Q: What does PBEsol give for monoclinic InGa3N3Sb (Cm) (+1.2% isotropic strain within the (001) plane)?
A: The average in-plane normal stress (+ tensile, − compressive) is 0.996 GPa.